Computed values

Task: estimate the PBEsol + Boltzmann transport result for hcp Ru(0001) with a flat, clean surface (surface area per cell: 101 Å²) (remark: the same calculation in r2SCAN missed its lab check).
Answer: non-specularity 1 − p of electron scattering (0 if specular) 0.034, Δρ·d per surface, thick-film limit 0.25 μΩ cm nm, diffuse scattering fraction 1 - p before relaxation (0 for specular scattering) 0.034 and thickness-normalized surface resistivity contribution, Δρ·t per surface, thick film, hypothetical perfectly diffuse surface 7.19 μΩ cm nm

Q: What does PBEsol + Boltzmann transport give for Al-terminated CsCl-type NiAl(100) roughened by 0.75 monolayer of its own atoms on random lattice sites (sample-averaged (N = 2), 131 Å² surface area per cell) (remark: the same calculation in r2SCAN missed its lab check on pure metals)?
A: The non-specularity 1 − p of electron scattering (0 if specular) is 0.851 and the Δρ·d per surface, thick-film limit is 9.75 μΩ cm nm.